First-principles data

formula, space group, case, theory, result
Ga7As3Sb4, Cm, -, DFT-PBEsol, computed highest occupied to lowest unoccupied eigenvalue gap 0.000 eV
KNbO3, Amm2, "Si substituting for O (6-fold site), 1 in 18", TPSSh, computed highest occupied to lowest unoccupied eigenvalue gap 1.135 eV; M_tot per cell 2 Bohr magnetons